DFT results

LDA gives SrGe₂I₆ in No. 12 (-2% biaxial strain in the (001) plane) a total energy per atom referenced to zero strain of 2.781 meV per atom and a mean in-plane stress (negative in compression) of -0.586 GPa.

HSE06 predicts that CdTe has a calculated minimum direct band gap of 1.293 eV. Experiment gives CdTe (F-43m) a band gap of 1.44 eV (298 K).

r2SCAN+D3(BJ) predicts that C₁₈H₁₂N₄ in No. 2 (+3% biaxial strain in the (001) plane) (remark: doubtful) has a direction-averaged hole mass mh (harmonic mean) of 0.978 m0.

WC predicts that Ta₃TiO₈ in No. 121 (remark: doubtful: the run may have ended in a false, metastable or unconverged electronic or spin state) has a total magnetic moment per atom of 0.1 μB/atom.

evGW@r2SCAN gives C₁₄H₁₄N₄O₆ in No. 2 a calculated Eg of 5.5 eV.

optPBE-vdW predicts that rhombohedral KNbO3 in R3m (+2.25% shear strain between [11-20] and [1-100]) (remark: doubtful) has a direction-averaged hole mass mh (harmonic mean) of 1.644 m0.

WC gives Li₄NCl in No. 166 (+1.5% biaxial strain in the (10-10) plane) a total energy per atom referenced to zero strain of 1.397 meV per atom and a mean in-plane stress (negative in compression) of 1.307 GPa.

rSCAN gives Ru₂RhNi₂Ga₅ in No. 166 (-1% uniaxial strain along [0001]) a density of states N(E) averaged over approximately EF ± 0.2 eV of 0.385 states/eV per atom.

PET-OMat-S (machine-learned potential) gives FeCo5Pd in R3m (-1.6% uniaxial strain along [11-20]) a total energy per atom referenced to zero strain of 1.967 meV per atom and a uniaxial stress (+ tensile, − compressive) of -3.534 GPa.

r2SCAN predicts that Rb₂TeO₂F₄ in No. 87 has an elastic modulus C33 of 17.65 GPa, an elastic modulus C44 of 5.28 GPa, a VRH Poisson's ratio of 0.324, a longitudinal wave velocity of the polycrystalline aggregate of 2.338 km/s, a transverse acoustic velocity vT in polycrystalline form of 1.194 km/s and a Debye temperature ΘD from the average sound velocity of 149.5 K.

MACE-MPA-0 (machine-learned potential) predicts that MoSi in No. 198 has a bulk elastic modulus of 211 GPa.

AM05 predicts that B2 AgMg has a density of states N(E) averaged over approximately EF ± 0.2 eV of 0.285 states/eV per atom and an average electron speed at the Fermi level of 12.84 10⁵ m/s.

r2SCAN gives Ta2Nb4As3Bi3 in Cm a d_min(Nb–first shell) of 2.609 Å and a longest center-to-vertex distance in the Nb coordination polyhedron of 2.882 Å.

HSE06+D3 predicts that C₃H₁₂GaN in No. 160 (at 6 GPa) has a relative change in volume ΔV/V0 of -24.08 %.

r2SCAN predicts that TiTaCu5Pt in Pmm2 (-2.4% biaxial strain in the (001) plane) has a cell length a of 2.610 Å, a b lattice parameter of 4.291 Å, a c-axis lattice parameter of 9.498 Å, a mass density of 11.58 g/cm³, a nearest-neighbor distance averaged over all atoms of 2.595 Å and a d_min(Ta–first shell) of 2.610 Å.

r2SCAN gives Ga2Al6N4Sb3As in Cm (remark: doubtful: it includes the strain energy of another functional's geometry) an E_form of -0.4 eV per atom.

PBEsol predicts that Zr₂RhNiCu₂In₂ in No. 115 has a volume of 16 Å³ per atom.

BEEF-vdW predicts that Sn3Hf3C4Ge2 in Pmm2 has an E_form of 0.2 eV per atom.

WC gives NbCoPtAl in F-43m a total magnetic moment per atom of 0.3 μB/atom.

HSE06+D3 gives BrI in No. 63 (-2% biaxial strain in the (001) plane) a calculated minimum direct band gap of 2.479 eV, a total energy per atom referenced to zero strain of 0.947 meV per atom and a mean in-plane stress (negative in compression) of -0.135 GPa.

MS-PBEl predicts that In₂GaP₂As in No. 71 (at 10 GPa) has a density of states N(E) averaged over approximately EF ± 0.2 eV of 0.450 states/eV per atom.

PBEsol predicts that Al2InGa5As7Sb in Pm (+0.5% uniaxial strain along [001]) has a volume of 24 Å³ per atom.

TM gives Ti₄SnC₂Se in No. 187 a volume of 14 Å³ per atom.

PET-MAD-S 1.6 (machine-learned potential) gives B₆NP₅ in No. 25 a min. optical phonon freq. at Γ (imag. as negative) of 209.6 cm-1.

v2-sregTM gives Pt₂PdMn₃ in No. 156 (spins alternating (11-20) planes) a density of states N(E) averaged over approximately EF ± 0.4 eV of 0.773 states/eV per atom and a maximum local spin moment of 3.605 Bohr magnetons.

LDA gives C₂₀H₁₀N₂ in No. 2 a direction-averaged hole mass mh (harmonic mean) of 3.036 m0.

PBEsol predicts that K₂RuH₆ in No. 164 has an optical absorption threshold at 10 per micron of 2.037 eV, a reflectance R at λ = 589 nm of 29.43 %, a refractive index at 589 nm of 3.234, an absorption index k at 589 nm of 0.634, a refractive index at 193 nm of 1.586 and an absorption index k at 193 nm of 1.337.

r2SCAN+D3(BJ) predicts that YTaS₄ in No. 10 has a calculated minimum direct band gap of 0.536 eV.

HSE06 predicts that ordered Mg₀.₂Hg₀.₄Cd₀.₄Te in No. 160 (on the lattice of MgHg2Zn2Te5) has a calculated Eg of 1.1 eV.

PBEsol+SOC predicts that YMnPdP₂ in No. 119 (on the lattice of YMnNiP2) has a density of states N(E) averaged over approximately EF ± 0.2 eV of 0.521 states/eV per atom.

PBEsol+DMFT predicts that RhBiSe in No. 198 (at 1.5 GPa) has a max. long-lived d moment (PM state) of 0.000 Bohr magnetons and a largest instantaneous d-electron local moment of 1.159 Bohr magnetons.

HSE06+D3 gives AsS in No. 15 (at 3 GPa) a calculated minimum direct band gap of 2.138 eV.